Computed values

formula & case & functional & remark & result \\
\hline
clean anatase TiO2(101) & Si atom (bonded to 3 H and N) of intact adsorbed SiH3(NiPr2), coverage 0.86 per nm² & r2SCAN+rVV10 & - & shortest bond length Si-H 1.48 Å; longest bond length Si-H 1.51 Å; bond length Si-N 1.70 Å; height above the adsorbate-free surface's top heavy atom 2.5 Å \\
am-Al2O3 with a surface OH concentration of 7.2 per nm² & Si atom (in a molecule with no bond to the surface; bonded to 3 H and N; one of 3 alike) of intact adsorbed trisilylamine, coverage 0.90 per nm² & r2SCAN+rVV10 & one small patch, and a learned potential made the glass; the surface is metastable, as it has a lower form & shortest bond length Si-H 1.48 Å; longest bond length Si-H 1.49 Å; bond length Si-N 1.73 Å; height above the adsorbate-free surface's top heavy atom 0.3 Å \\
ZrO2(-111) (monoclinic, hydroxylated, bridging OH at 4.5 nm⁻²) & Si atom (bonded to 4 H, and to 2 O of the surface) of intact adsorbed SiH4, coverage 0.75 per nm² & r2SCAN+rVV10 & a bond of the surface opens & shortest bond length Si-H 1.50 Å; longest bond length Si-H 1.70 Å; shortest bond length Si-O (to the surface) 1.81 Å; longest bond length Si-O (to the surface) 1.82 Å; height above the adsorbate-free surface's top heavy atom 0.7 Å \\